DFT results

Task: estimate the PBE0-D3(BJ)/SMD//B3LYP-D4 result for Ti–O bond cleavage in TiF3-OTi(OH)3 (a cluster model of TiO2) by H3PO4 in aqueous solution (3 extra explicit H2O, [etchant] = 1 M, incoming ligand coordinates to the metal first) (remark: this method missed its lab check; includes the metal's uptake of water; the metal may hold too few waters; forms with a further bridge, which can be much lower, were left out).
Answer: Gibbs energy of the product complex relative to the separated reactants (25 °C) -27.3 kJ/mol

Task: estimate the ωB97M-V/C-PCM//B3LYP-D4 result for Si–C bond cleavage in the SiC or SiCO cluster model Si(OH)2F-CH2SiH3 by NH2O⁻ in aqueous solution (explicit solvation by 3 further H2O, 1 mol dm⁻³ etchant, by an associative mechanism) (remark: this method missed its lab check).
Answer: Gibbs energy of the product complex relative to the separated reactants (25 °C) -108.3 kJ/mol

Q: What does LC-ωPBE-D3(BJ)/SMD//B3LYP-D4 give for aqueous etching of the Hf-O bond in a Hf(OH)3-OTi(OH)3 cluster modelling doped or mixed HfO2 by HF assisted by H3O⁺ (3 additional explicit water molecules, 1 M preassociated etchant, incoming ligand binds to the metal first) (remark: this method missed its lab check; includes the metal's uptake of water; the metal may hold too few waters; forms with a further bridge, which can be much lower, were left out)?
A: The Gibbs energy of the product complex relative to the separated reactants (25 °C) is -103.8 kJ/mol.

Task: estimate the ωB97M-V/SMD//B3LYP-D4 result for F⁻-induced Ta–O bond scission in the Ta2O5 model cluster TaO(OH)2-OTaO(OH)2 in water (4 extra explicit H2O, [etchant] = 1 M, incoming ligand coordinates to the metal first) (remark: this method missed its lab check; includes the metal's uptake of water; the metal may hold too few waters; forms with a further bridge, which can be much lower, were left out).
Answer: Gibbs energy of the product complex relative to the separated reactants (25 °C) -102.5 kJ/mol

Task: estimate the PBE0-D3(BJ)/SMD//B3LYP-D4 result for the breaking of the Ge-Si bond in a cluster model of SiGe, Ge(SiH3)(OH)2-SiH3, on reaction with OH⁻ in the aqueous phase (explicit solvation by 4 further H2O, 1 mol dm⁻³ etchant, by an associative mechanism) (remark: this method missed its lab check).
Answer: Gibbs energy of the product complex relative to the separated reactants (25 °C) -4.7 kJ/mol

Task: estimate the PBE0-D3(BJ)/SMD//B3LYP-D4 result for the aqueous cleavage of the Si-O bond of Si(OH)3-OH by water (helped by F⁻) (explicit solvation by 3 further H2O, 1 mol dm⁻³ etchant, by an associative mechanism) (remark: this method missed its lab check).
Answer: Gibbs energy of the product complex relative to the separated reactants (25 °C) -0.3 kJ/mol

Task: estimate the ωB97M-V/SMD//B3LYP-D4 result for the aqueous-phase Si–N bond cleavage of Si(OSiH3)(NH2)2–NHSiH3 (silicon oxynitride cluster) by OH⁻ in the presence of N(CH3)4⁺ (3 additional explicit water molecules, 1 M preassociated etchant, associative pathway) (remark: this method missed its lab check).
Answer: Gibbs energy of the product complex relative to the separated reactants (25 °C) -23.8 kJ/mol

Q: What does PBE0-D3(BJ)/SMD//B3LYP-D4 give for the breaking of the Ge-Si bond in a cluster model of SiGe, Ge(SiH3)(OH)F-SiH3, on reaction with OH⁻ in the aqueous phase (explicit solvation by 3 further H2O, 1 mol dm⁻³ etchant, by an associative mechanism) (remark: this method missed its lab check)?
A: The Gibbs energy of the product complex relative to the separated reactants (25 °C) is -28.5 kJ/mol.